Computed values

Cr₂Ni₂AgAu₃ (space group Fmmm) / r²SCAN / longitudinal speed of sound in a polycrystal 4.019 km/s / transverse speed of sound in a polycrystal 1.896 km/s / elastic Debye temperature 257.5 K
Pd₅Pt (space group P6̄2m) / r²SCAN / density of states within about 0.2 eV of the Fermi level 2.100 states/eV per atom / shear modulus (Hill average) 35.45 GPa / Young's modulus (Hill average) 100.3 GPa / elastic constant C11 261.1 GPa / elastic constant C12 199.3 GPa / elastic constant C13 141.5 GPa
VB2 (space group R-3m), on the lattice of CrB2 / HSE06 / density of states within about 0.2 eV of the Fermi level 0.094 states/eV per atom
BeAg₂GeS₄ (space group I4̄2m) / PET-MAD-S 1.6 (machine-learned potential) / shear modulus (Hill average) 26.56 GPa / Young's modulus (Hill average) 70.22 GPa / elastic constant C11 80.90 GPa / elastic constant C12 56.76 GPa / elastic constant C13 51.25 GPa / elastic constant C33 117.2 GPa